According to r²SCAN, a famatinite-type InGa₃P₄(110) slab has a surface energy of 0.85 J/m².

According to r²SCAN, LaNiRuGe₂ (space group I4̄m2) has a volume of 18.1 Å³ per atom.

According to r²SCAN, 9R-BaRuO₃ (space group R3̄m) has a density of 6.89 g/cm³, an energy above competing phases of -25 meV/atom, a cohesive energy of 5.41 eV/atom and a states at Fermi level of 0.19 per eV per atom.

According to HSE, Pr₅Ge₃O₁₃ (space group P6₃/m) has a volume of 14.6 Å³ per atom.

According to r²SCAN, CaO₂ (space group C2/c) has a bulk modulus of 103 GPa.

According to r²SCAN, a neutral hafnium vacancy in Hf₃Zn₄Ga₄ (space group Immm) (Hf-rich limit) has a defect formation energy of 1.51 eV.

According to the study of adsorption in BEEF-vdW (on RPBE's structures), a Sc₂Ni₃Ga₅(010) slab (space group Cmc2₁) has a spread of the adsorption energy of H over BEEF-vdW's ensemble of 0.08 eV, a spread of the adsorption energy of CO over BEEF-vdW's ensemble of 0.11 eV and a spread of the adsorption energy of H less that of CO over BEEF-vdW's ensemble of 0.08 eV.

At the an optimally tuned hybrid with spin-orbit coupling level, Na₂ZnGeO₄ (space group Pc) shows a calculated band gap of 6.06 eV.

At the r²SCAN level, SmPt₂Cu₃ (space group P6/mmm) shows an energy of formation of -0.58 eV per atom.

According to r²SCAN, Y2GeS (space group I41/amd) has an energy of formation of -1.73 eV per atom.

At the r²SCAN+D4 level, AgBiO₂ (space group P2₁/m) shows a net moment of 0.00 μB per atom.

According to r²SCAN, the (310) surface of Th2MgGe2 (space group P4/mbm) has a surface energy of 1.07 J/m².

According to r²SCAN, Sc₂CuSi₂ (space group C2/m) has a calculated band gap of 0.00 eV.

According to HSE, Zn₅SeS₄ (space group I4̄m2) has a calculated least direct gap of 3.09 eV and a calculated band gap with spin-orbit coupling of 3.01 eV.

According to band alignment in G0W0 (on r²SCAN's bands), the (110) surface of CdSiP2 (space group I-42d) (atoms: as cut) has an ionisation energy by G0W0 of 6.10 eV and an electron affinity by G0W0 of 4.00 eV.

According to r²SCAN, BaPtAu (space group P-6m2) has a net moment of 0.00 μB per atom.

According to r²SCAN+rVV10, In₅P₃S₃ (space group Pmm2) has an energy of formation of -0.50 eV per atom.

According to r²SCANh, Ba₃GeCl₂ (space group C2/m) has a volume of 37.1 Å³ per atom.

According to r²SCAN, Ta₂Re₃Mn (space group P6₃/mmc) has an energy of formation of -0.20 eV per atom.

According to r²SCAN, Sr7Bi3O2 (space group I4/mmm) has a shear modulus of 20 GPa and a Young's modulus of 51 GPa.

At the r²SCAN+rVV10 level, Hf₂NbGe₂ (space group P4/mbm) shows a density of 11.08 g/cm³, an energy above competing phases of -6 meV/atom, a cohesive energy of 6.43 eV/atom and a states at Fermi level of 0.36 per eV per atom.

At the r²SCAN level, Hg₄SeS₃ (space group P3₁21) shows an electronic permittivity by r2SCAN of 7.13.

According to HSE, Ba₃Ge₂Se₇ (space group P2₁/c) has a calculated least direct gap of 2.68 eV and a calculated band gap with spin-orbit coupling of 2.53 eV.

According to r²SCAN, the (100) surface of Sr2HgS3 (space group Fdd2) has a surface energy of 0.35 J/m².